formula & space group & case & method & remark & result & observed \\
\hline
Ti2IrGe2(101) & P4/mnc & 9.6 Å thick film & r²SCAN & - & DOS within ~0.2 eV of E_F 0.576 states/eV per atom & - \\
MoO2Cl2 & Pmc21 & sheet, 2 layers & rVV10 & - & electron affinity χ 6.04 eV & - \\
Ti2GaGe3(010) & Amm2 & 10.9 Å thick film & HSE & doubtful: it includes the strain energy of another functional's geometry & surface energy 1.89 J/m² & - \\
Y2Pt3ZnGa4 & C222 & Cu incorporated on the Pt sublattice (Cu_Pt) (4-fold site), 1 out of 9 & PET-OMat-S (machine-learned potential) & - & energy of substitution 1.28 eV & - \\
Cr2Al(10-10) & P-3m1 & 3.5 Å thick film & GGA-PBEsol & - & surface energy 2.98 J/m² & - \\
cadmium germanium phosphide chalcopyrite & - & vanadium incorporated on the Cd sublattice, x_V = 25% & HSE12 & doubtful & calculated largest energy gap near the Fermi level 1.056 eV & undoped CdGeP2 (chalcopyrite, I-42d): band gap = 1.8 eV (298 K) \\
Pb2SnBr6 & R-3m & neutral Pb antisite on the Br site (Pb_Br) (site 2 of 3), 36-atom simulation cell & LDA & - & M_tot per cell 3 Bohr magnetons; highest spin magnetic moment among all atomic sites 1.603 Bohr magnetons & - \\
HfW2TiSi4 & Pm & - & HSE & - & DOS within ~0.4 eV of E_F 0.225 states/eV per atom & - \\
BaSr2Nb2O8 & R3m & - & SevenNet-l3i5+D3(BJ) (machine-learned potential) & - & cell volume per atom 16.6 Å³ per atom & - \\
ordered SnS0.5Se1.5 & P-1 & - & HSE06+D3 & - & cell volume per atom 26.4 Å³ per atom & - \\
thortveitite-type yttrium disilicate & - & Au incorporated on the Si sublattice (Au_Si), 1 out of 6 & LDA & - & M_tot per cell 1 Bohr magnetons; highest spin magnetic moment among all atomic sites 0.379 Bohr magnetons & - \\
YCuO3 & Pnma & - & DD-RSH-CAM & - & calculated largest energy gap near the Fermi level 2.294 eV; calculated E_gap (HOMO-LUMO) 2.294 eV & - \\
ZrMoWO8 & Cm & - & OFR2 & doubtful: it relaxed to a cell whose proportions differ from the given one's by over 8% & conduction-band effective mass 1.11 mₑ & - \\
SnPtS2Te2 & Pm & neutral native S interstitial (S_i), 24-atom simulation cell & HSE06+D3(BJ) & - & calculated largest energy gap near the Fermi level 0.611 eV; calculated E_gap (HOMO-LUMO) 0.611 eV & - \\
Ti2NbB4 & Immm & neutral Nb vacancy (V_Nb), 35-atom simulation cell & HSE & - & DOS within ~0.4 eV of E_F 0.268 states/eV per atom & - \\
B3P2As(11-20) & P3m1 & 9.8 Å thick film & GGA-PBEsol & - & electron affinity χ 5.05 eV & - \\